Computed values

Q: What does r²SCAN+rVV10 give for the etch step (*O)2SiF2 + CH3F(g) → (*O)SiF3 + *OCH3 (CH3F breaking the Si-O back bond) on amorphous SiO2 surface with 4.1 fluorine atoms per square nanometer (Si center, neighbors before reaction F (1.56 Å), F (1.58 Å), O (1.60 Å) and O (1.61 Å), scission of the 1.61 Å bond, 1.45 nm² cell) (remark: one patch of a glass that a learned potential made; one site of one small amorphous model; the surface is metastable, as it has a lower form; charges from the smooth valence density)?
A: The total Bader charge Q of the gas-derived atoms in the TS structure is -0.09 e and the total Bader charge Q of the gas-derived atoms in the adsorbed-product structure is -0.21 e.

Task: estimate the r²SCAN+rVV10 result for the etch step HCl(g) → Cl (on 1 Ga) + H (on 1 As) (HCl splitting its H-Cl bond, starting over Ga and As) on bare In0.5Ga0.5As(110) slab (in-plane cell area of 1.46 nm²) (remark: the alloy is an ordered stand-in; charges from the smooth valence density).
Answer: total Bader charge Q of the gas-derived atoms in the adsorbed-product structure -0.80 e

Task: estimate the r²SCAN+rVV10 result for the etch step (*N)2(*NH)SiF + NH3(g) → (*N)2SiF(NH2)···*NH2 (NH3 adding across the Si-N back bond (to *NH)) on β-Si3N4(0001) with a mixed termination of 6.0 NH2 nm⁻² and 6.0 NH nm⁻² (in-plane cell area of 1.50 nm²) (remark: charges from the smooth valence density).
Answer: total Bader charge Q of the gas-derived atoms in the TS structure -0.10 e and total Bader charge Q of the gas-derived atoms in the adsorbed-product structure -0.27 e

Q: What does r²SCAN+rVV10 give for the reaction PH2C(CH3)3(g) → PHC(CH3)3* + H* (dissociative adsorption; PHC(CH3)3 goes to the In atom and H to the P atom) at two bonded surface atoms (bare In and bare P) on clean InP(110) (1.47 nm² cell) (remark: charges from the smooth valence density)?
A: The total Bader charge of the atoms that came from the gas (at the transition state) is -0.10 e and the total Bader charge of the atoms that came from the gas (with the products adsorbed) is -0.68 e.

Task: estimate the r²SCAN+rVV10 result for the reaction NH3 → NH2* + H* (dissociative adsorption) on clean a-InGaZnO4 slab (simulation cell of area 1.16 nm²) (remark: one patch of a glass that a learned potential made; charges from the smooth valence density).
Answer: total Bader charge of the atoms that came from the gas (at the transition state) 0.10 e and total Bader charge of the atoms that came from the gas (with the products adsorbed) 0.19 e